Calculated properties

crystal; symmetry; functional; remark; enthalpy of formation [eV atom⁻¹]; lab value
alpha-Li2O; -; MACE-MPA-0 (machine-learned potential); -; -1.91; formation enthalpy = -599 kJ/mol (298 K)
hexagonal In3CuAl3Ge2; P-62m, No. 189; PBEsol+D3(BJ); -; 0.03; -
Zr3IrRh2Zn3; P-62m; optB88-vdW; doubtful: it includes the strain energy of another functional's geometry; -0.65; -
monoclinic Sc3PTe; P21/m, No. 11; r2SCAN+SOC; doubtful: it includes the strain energy of another functional's geometry; -1.25; -
monoclinic Sn2Si5GeC2; Cm, No. 8; PET-OMAD-S (machine-learned potential); -; 0.31; -
ScIrGa; Pnma; r2SCAN meta-GGA; -; -0.94; -
orthorhombic CdP2; -; HSE06 hybrid DFT; -; -0.18; -
tetragonal SrZn2AlSi; I4mm, No. 107; SG4; doubtful: it includes the strain energy of another functional's geometry; -0.30; -
monoclinic B3NPAs; Cm, No. 8; DFT (PBEsol); -; -0.13; -
Pb4S3Se; Pmmn; r2SCAN meta-GGA; -; -0.67; -
cubic TaMnFeSn; F-43m, No. 216; r2SCAN meta-GGA; -; 0.07; -
monoclinic Ta2W3Mo2; C2/m, No. 12; WC; doubtful: it includes the strain energy of another functional's geometry; -0.11; -
orthorhombic Sc2Nb2BiAs; Cmcm, No. 63; r2SCAN meta-GGA; -; -0.65; -
orthorhombic LaRuIrAsP; C2221, No. 20; MACE-MPA-0 (machine-learned potential); doubtful: it relaxed to a cell whose proportions differ from the given one's by over 8%; -0.90; -
HfTe; P-6m2; r2SCAN meta-GGA; -; -0.77; -
W2Si; P-31m; r2SCAN meta-GGA; -; 0.58; -
cubic Ti4CO3; Pm-3m, No. 221; r2SCAN meta-GGA; -; -2.24; -
tetragonal YNbSn; P4/nmm, No. 129; DFT (PBEsol); -; -0.51; -
cubic HfFe4Ni; F-43m, No. 216; RPA@PBEsol; doubtful: it includes the strain energy of another functional's geometry; -0.08; -
monoclinic In2Ga4TeS3Se2; Cm, No. 8; PET-OMat-S+D3(BJ) (machine-learned potential); -; -0.51; -
rhombohedral Sc4Cu2ZnAl; R-3m, No. 166; r2SCAN+rVV10; -; -0.36; -
monoclinic PtGaS; P21, No. 4; r2SCAN+SOC; doubtful: it includes the strain energy of another functional's geometry; -0.58; -
monoclinic Bi3PS3; P21/m, No. 11; DFT (PBEsol); -; -0.24; -
monoclinic Ti2Ni3PdSi2Ge2; C2, No. 5; MS-PBEl; doubtful: it includes the strain energy of another functional's geometry; -0.50; -
AgGaSn2; P4/mmm; WC; doubtful: it includes the strain energy of another functional's geometry; 0.03; -
tetragonal MgHg4O5; I4/m, No. 87; MACE-MPA-0 (machine-learned potential); -; -0.76; -
tetragonal AgAuLiPO4; I-4, No. 82; r2SCAN+D4; -; -1.56; -
tetragonal Fe2HfF8; I-42m, No. 121; SOGGA; doubtful: it includes the strain energy of another functional's geometry; -2.66; -
orthorhombic Pb4Sn4SeS5Te2; Fmm2, No. 42; DFT (PBEsol); -; -0.42; -
tetragonal Ir4Rh; I4/m, No. 87; HSE06 hybrid DFT; doubtful: it includes the strain energy of another functional's geometry; -0.01; -
monoclinic Ga8AsP3Sb4; C2/m, No. 12; MACE-MPA-0 (machine-learned potential); -; -0.02; -
K2CdSnS4; I-42m; vdW-DF-cx; doubtful: it includes the strain energy of another functional's geometry; -0.96; -